Simulation summary

orthorhombic CoSiTa4 [Cmmm] was studied in r²SCAN, where its resistivity ρ at 300 K equals 140.2 μΩ cm. Within r²SCAN, hexagonal GaNi3Te2 [P63/mmc] is found to have a resistivity ρ at 300 K of 20.2 μΩ cm. Within r²SCAN, FeSi-type GaPt is found to have a resistivity ρ at 300 K of 28.3 μΩ cm. Within r²SCAN, monoclinic Ni3PdSi4 [Pm] is found to have a resistivity ρ at 300 K of 12.6 μΩ cm. monoclinic HfN6Y5 [C2/m] was studied in r²SCAN, where its resistivity ρ at 300 K equals 18.5 μΩ cm. Within r²SCAN, orthorhombic ordered W0.8125Mo0.1875 [Amm2] is found to have a resistivity ρ at 300 K of 6.4 μΩ cm. Within r²SCAN, orthorhombic Dy5Ga2Sn9 [Immm] is found to have a resistivity ρ at 300 K of 36.5 μΩ cm. cubic NaO8PbPt6 [Pm-3] was studied in r²SCAN, where its resistivity ρ at 300 K equals 15.7 μΩ cm. DyCuSi [P63/mmc] was studied in r²SCAN, where its resistivity ρ at 300 K equals 45.4 μΩ cm. rhombohedral Be3Ni2Si [R-3m] was studied in r²SCAN, where its resistivity ρ at 300 K equals 11.3 μΩ cm. Within r²SCAN, hexagonal B4Os3Re [P-6m2] is found to have a resistivity ρ at 300 K of 10.1 μΩ cm. DyCuCd [P-62m] was studied in r²SCAN, where its resistivity ρ at 300 K equals 24.1 μΩ cm.